{"compound": "aqueous Si-C bond breaking with water as the reactant (Si(OH)3-CH2SiH3 cluster for SiC or SiCO)", "system": "model with 6 extra explicit waters, reacting associatively in pure water", "method": "ωB97M-V/C-PCM//B3LYP-D4", "remark": "this method missed its lab check", "Gibbs energy barrier at 25 °C (largest rise from the reactants or any minimum reached first) [kJ/mol]": 185.3, "log10 of the Eyring rate per bond in s⁻¹ (25 °C, in pure water)": -19.7}
{"compound": "the aqueous cleavage of the Si-F bond of Si(OH)3-F by acid hydrolysis with H3O⁺", "system": "4 further explicit waters, etchant at 1 mol/L, an alternative to the lowest path found, associative path", "method": "DLPNO-CCSD(T)/CBS//B3LYP-D4 plus ωB97M-V/SMD solvation", "remark": "this method missed its lab check; probably too high, as the hydronium must stay beside the bond", "Gibbs energy barrier at 25 °C (largest rise from the reactants or any minimum reached first) [kJ/mol]": 102.2}
{"compound": "acid hydrolysis of the Si–C bond in Si(OH)3-CH2Si(OH)3 (a cluster model of SiC or SiCO) by H3O⁺ in aqueous solution", "system": "extra explicit H2O: 3, etchant: 1 mol/L, mechanism: dissociative", "method": "PBE0-D3(BJ)/SMD//B3LYP-D4", "remark": "this method missed its lab check; probably too high, as the hydronium must stay beside the bond", "Gibbs energy barrier at 25 °C (largest rise from the reactants or any minimum reached first) [kJ/mol]": 152.7, "log10 of the Eyring rate per bond in s⁻¹ (25 °C, 1 mol/L of etchant)": -14.0}
{"compound": "Si nitride Si-N bond cleavage by OH⁻ (Si(OH)3-NHSiH3 cluster, aqueous phase)", "system": "6 extra explicit H2O, [etchant] = 1 M, associative pathway", "method": "ωB97M-V/SMD//B3LYP-D4", "remark": "this method missed its lab check; ωB97M-V's Si-N barriers are far below those from measured etch rates", "Gibbs energy barrier at 25 °C (largest rise from the reactants or any minimum reached first) [kJ/mol]": 63.6, "log10 of the Eyring rate per bond in s⁻¹ (25 °C, 1 mol/L of etchant)": 1.7, "log10 of the second-order Eyring rate constant per bond in L mol⁻¹ s⁻¹ (25 °C, dilute limit)": 5.4}
{"compound": "Si–O bond scission in Si(OSiH3)2F-OSiH3, a molecular model of SiO2, via acidic hydrolysis with H3O⁺ in water", "system": "3 additional explicit waters, etchant concentration 1 mol/L, associative mechanism, alternative to the lowest-energy path located", "method": "LC-ωPBE-D3(BJ)/SMD//B3LYP-D4", "remark": "this method missed its lab check; probably too high, as the hydronium must stay beside the bond", "Gibbs energy barrier at 25 °C (largest rise from the reactants or any minimum reached first) [kJ/mol]": 90.0}
{"compound": "2HF-mediated cleavage of the Si–O bond in the SiO_xN_y cluster Si(NH2)(OH)2–OSiH3 in aqueous solution", "system": "reactants plus 3 explicit H2O, preformed etchant complex conc. 1 M, associative mechanism", "method": "PBE0-D3(BJ)/SMD//B3LYP-D4", "remark": "this method missed its lab check; probably overstates the barrier, as another protonated group would leave first", "Gibbs energy barrier at 25 °C (largest rise from the reactants or any minimum reached first) [kJ/mol]": 49.0, "log10 of the Eyring rate per bond in s⁻¹ (25 °C, 1 mol/L of preassociated etchant)": 4.2}
{"compound": "cleavage of the Hf-O bond in Hf(OH)3-OSi(OH)3 (a model cluster for Hf silicate) by aqueous HF", "system": "3 additional explicit H₂O, etchant at 1 mol L⁻¹, path starting with binding of the new group at the metal center", "method": "PBE0-D3(BJ)/SMD//B3LYP-D4", "remark": "this method missed its lab check; the metal has fewer neighbors than in many solids, so may react far more easily than its film; the metal may hold too few waters; ωB97M-V's barriers on metals are below measured ones; forms with a further bridge, which can be much lower, were left out", "Gibbs energy barrier at 25 °C (largest rise from the reactants or any minimum reached first) [kJ/mol]": 60.6, "log10 of the Eyring rate per bond in s⁻¹ (25 °C, 1 mol/L of etchant)": 2.2}
{"compound": "aqueous cleavage of the Si-P bond of SiH2(OH)-PH2 (a cluster model of phosphorus-doped silicon) by water (helped by NH3)", "system": "3 extra explicit H2O, [etchant] = 1 M, associative pathway", "method": "DLPNO-CCSD(T)/CBS//B3LYP-D4 plus ωB97M-V/SMD solvation", "remark": "this method missed its lab check", "Gibbs energy barrier at 25 °C (largest rise from the reactants or any minimum reached first) [kJ/mol]": 59.9, "log10 of the Eyring rate per bond in s⁻¹ (25 °C, 1 mol/L of etchant)": 2.3}
{"compound": "the aqueous oxidation of the Ge-Si bond of Ge(OH)3-SiH3 (a cluster model of SiGe) by H2O2 with HCl", "system": "3 further explicit waters, etchant at 1 mol/L, its parts already together, multistep oxidation", "method": "ωB97M-V/SMD//B3LYP-D4", "remark": "this method missed its lab check; ωB97M-V's barriers for Ge and SiGe are far above those from measured etch rates", "Gibbs energy barrier at 25 °C (largest rise from the reactants or any minimum reached first, even off the path) [kJ/mol]": 93.4, "log10 of the Eyring rate per bond in s⁻¹ (25 °C, 1 mol/L of preassociated etchant)": -3.6}
{"compound": "reaction of the OH⁻ anion with Si(OSiH3)F2–OSiH3 (model compound for SiO2) that cleaves the Si–O linkage in water", "system": "6 extra explicit H2O, [etchant] = 1 M, associative pathway", "method": "r2SCAN-D4/SMD//B3LYP-D4", "remark": "this method missed its lab check", "Gibbs energy barrier at 25 °C (largest rise from the reactants or any minimum reached first) [kJ/mol]": 56.8, "log10 of the Eyring rate per bond in s⁻¹ (25 °C, 1 mol/L of etchant)": 2.8}
{"compound": "reaction SiH3-OH + H2O (Si–O cleavage, aq)", "system": "alt. to lowest path found, direct mechanism with no adduct intermediate, pure H₂O, 3 additional explicit H₂O", "method": "PBE0-D3(BJ)/SMD//B3LYP-D4", "remark": "this method missed its lab check", "Gibbs energy barrier at 25 °C (largest rise from the reactants or any minimum reached first) [kJ/mol]": 85.0}
{"compound": "Cd–Se bond scission in Cd(OH)(H2O)2-SeH, a molecular model of CdSe, via acidic hydrolysis with H3O⁺ in water", "system": "microsolvated by 3 additional H2O, c(etchant) = 1 mol/L, bond hydrolysis", "method": "ωB97M-V/SMD//B3LYP-D4", "remark": "this method missed its lab check; a structure keeps a stray imaginary mode; the metal has fewer neighbors than in many solids, so may react far more easily than its film; the metal may hold too few waters; ωB97M-V's barriers on metals are below measured ones", "Gibbs energy barrier at 25 °C (largest rise from the reactants or any minimum reached first) [kJ/mol]": 48.8, "log10 of the Eyring rate per bond in s⁻¹ (25 °C, 1 mol/L of etchant)": 4.2}